DFT results

1. Y3PtIn5 in P-62m: r2SCAN N(EF) 0.27 per eV per atom
2. Y2Rh3Sn5 in Cmc21: r2SCAN avg. Im ε_inter for λ from 800 to 2500 nm 26
3. IrPtGa2 in P4/mmm: r2SCAN spectral width of the indefinite-permittivity range 0.00 eV, avg. Im ε_inter for λ from 800 to 2500 nm 17
4. La4Cu3O4Se4 in I-42m: r2SCAN G-modulus 37.9 GPa, Young's modulus E 97.4 GPa, ν 0.28, D_calc 6.52 g/cc, bulk modulus (K) 72.3 GPa, universal anisotropic index 0.62
5. C34H28CoN4O10 in P-1: r2SCAN+rVV10 magnetic moment per atom 0.04 Bohr magnetons per atom
6. Mn2Co5Ga3 in R-3m: r2SCAN mean Bader basin volume V_Bader of Mn 10.4 Å^3, mean Bader basin volume V_Bader of Co 12.1 Å^3, mean Bader basin volume V_Bader of Ga 11.6 Å^3
7. Y4PtInGe4 in C2/m: r2SCAN Fermi-level density of states g(EF) in the presence of SOC 0.40 per eV per atom
8. Y2Cu4Ge3Si in P-4m2: HSE06 calculated VBM–CBM gap 0.00 eV
9. Cd(NH3)2Cl2 in C2/m: r2SCAN with spin–orbit coupling r2SCAN band gap with spin-orbit coupling 4.20 eV
10. rutile-type OsO2: r2SCAN Re εr at 633 nm wavelength -8.3, ε2 at 633 nm 4.0
11. CsUTe2Cl in P21/m: r2SCAN+rVV10 shifted to the HSE06 gap zero-frequency electronic refractive index 2.37, ion-clamped dielectric constant 5.62, real part of the complex refractive index at 589 nm 2.40, long-wavelength Δn 0.468, 589 nm birefringence 0.610, direct absorption onset at α = 1 μm⁻¹ 1.72 eV
12. Y3In5 in Cmcm: r2SCAN volume-normalized absorption cross section of a small nanosphere in water (400–700 nm) 16 μm²/μm³, volume-normalized absorption cross section of a small nanosphere in water (700–1350 nm) 5.5 μm²/μm³
13. Ta2MoCo9 in P4/mmm: r2SCAN on-site magnetic moment m_Ta -0.25 Bohr magnetons, on-site magnetic moment m_Mo -0.35 Bohr magnetons
14. La3Rh2Ir7 in R-3m: r2SCAN Re εr at 633 nm wavelength -6.2, ε2 at 633 nm 35
15. Mg5Zr in P4/mmm: r2SCAN ΔHf 0.01 eV per atom
16. MgFeRh2C in P4/mmm: r2SCAN cell volume per atom 12.7 Å3/atom